Calculated properties

formula  case  method  remark  result
dehydrated a-SiO$_2$ surface carrying free OH groups (1.4 per nm²) alongside strained, exposed Si atoms  C atom (bonded to 2 H and 2 C; the lower in binding energy of 2 such) of intact adsorbed BuSH, coverage 0.69 × 10¹⁴ cm⁻²  PBEsol ΔSCF on r2SCAN+rVV10 geometries  not checked against measurements; one small patch, and a learned potential made the glass; the surface is metastable, as it has a lower form  core-level C 1s binding-energy shift (relative to C bonded to 2 H and 2 C in gaseous BuSH, 1.52 and 1.53 Å from its heavy neighbours) -0.02 eV
($\bar{1}$11)-oriented monoclinic HfO$_2$ after surface hydroxylation (2.3 × 10¹⁴ terminal and 2.3 × 10¹⁴ bridging OH groups/cm²)  C atom (in C5H9O2; bonded to 2 O and C) of reacted tBuCOOH (split into C5H9O2 (on Hf) and H (on O)), coverage 0.76 × 10¹⁴ cm⁻²  HSE06 ΔSCF on r2SCAN+rVV10 geometries  not checked against measurements; other products may be lower; less sure, as electrons probably drifted into a level that the hole pulls down  core-level C 1s binding-energy shift (relative to C bonded to 2 O and C in gaseous tBuCOOH) -0.98 eV
clean Mo(110) surface  C atom (in C2H6N; bonded to 3 H and N; one of 2 alike) of the adsorbed product of the step Ta(NMe2)5 → Ta(NMe2)4* + NMe2*, coverage 0.89 × 10¹⁴ cm⁻²  RPBE ΔSCF on r2SCAN+rVV10 geometries  not checked against measurements; the product may have lower forms  C 1s BE shift (adsorbate-free surface WF added, ref. C bonded to 3 H and N in PDMAT gas) -0.53 eV
OH- and H-passivated Si(100)-2×1 (one of each per dimer, OH lining one side of the row and H the other)  C atom (in C4F5; bonded to 2 F and C; 1.9 Å above the adsorbate-free surface's top heavy atom) of reacted hexafluorobutadiene (split into C4F5 (on Si) and F (on Si)), coverage 0.85 × 10¹⁴ cm⁻²  r2SCAN ΔSCF on r2SCAN+rVV10 geometries  not checked against measurements; other products may be lower; less sure, as electrons probably drifted into a level that the hole pulls down  C 1s CLS vs. the C site with 2 F and one C as bonded neighbors in gas-phase C$_4$F$_6$ -2.28 eV; core-hole screening contribution to the C 1s binding energy shift with respect to C bound to 2 F and another C in gaseous C$_4$F$_6$ -1.58 eV